Computed values

GGA-PBEsol gives the (11-20) surface of Co2Cu5 [R-3m] (5.0 Å film) an average DOS within approximately ±0.2 eV of the Fermi level of 0.621 states/eV per atom and a largest on-site spin moment of 1.853 μB. HSE12s predicts that Au2Sn2Sb [Cmc21] has an average DOS within approximately ±0.2 eV of the Fermi level of 0.364 states/eV per atom. HSE06 gives FeRh3Al2 (101) [P4/mmm] (8.4 Å thin film) an average DOS within approximately ±0.2 eV of the Fermi level of 0.216 states/eV per atom, a DOS spin polarization near EF of -5.38 % and a largest on-site spin moment of 3.715 μB. GGA-PBEsol predicts that a thin film exposing the (110) face of MgSc2Ir (about 9 Å thick, orientation given in the ordered crystal's axes, with cobalt in place of the outermost iridium) has an average DOS within approximately ±0.2 eV of the Fermi level of 0.838 states/eV per atom. LDA predicts that MgAgCuIn (110) [F-43m] (9.2 Å thin film) (remark: doubtful) has an average DOS within approximately ±0.2 eV of the Fermi level of 0.284 states/eV per atom. r²SCAN predicts that Ti6Sn2O (0001) [P-3m1] (18.9 Å thin film) has an average DOS within approximately ±0.2 eV of the Fermi level of 0.996 states/eV per atom. r2SCAN+rVV10 gives Ti3FeRh2 [P4/mmm] an average DOS within approximately ±0.2 eV of the Fermi level of 0.806 states/eV per atom. HSE06 predicts that LaCoBN (100) [P4/nmm] (16.6 Å thin film) has an average DOS within approximately ±0.2 eV of the Fermi level of 0.173 states/eV per atom.